Simulation summary

According to r²SCAN, BaCu2HfS4 [I222, no. 23] has a volume of 24.1 Å³ per atom.
According to GGA-PBEsol, LaCeIr2Ga6 [Amm2] has a volume of 19.0 Å³ per atom.